The Si_{Al} defect in w-aluminum nitride (+1 charge state, 1 × 10²⁰ defects per cm³, excluding scattering by free carriers, isotropic average) was studied in HSE06 (partly with r2SCAN force constants) + T-matrix and Boltzmann transport (remark: the same calculation in r2SCAN missed its lab check on dopants that give free carriers), where its lattice thermal conductivity at room temperature with defect scattering from the mass difference only equals 340 W/(m K).
The reaction MoCl5 → MoCl4* + Cl* at a full inhibitor layer of 1-octanethiol (bound by OctSH + OH* → C8H17S* + H2O; 4.5 per nm²), less one molecule per cell, on a-Al2O3 (7.2 OH/nm²) (10 Pa gas pressure, 1.11 nm² cell) was studied in transition-state theory on optB88-vdW//r2SCAN+rVV10 (remark: not checked against measurements; from a constrained structure, not a true saddle; one patch of a glass that a learned potential made; the slab has a lower form; with estimated vibrations), where its log10 of the rate constant from the adsorbed state in s⁻¹ at 400 °C equals 1.9.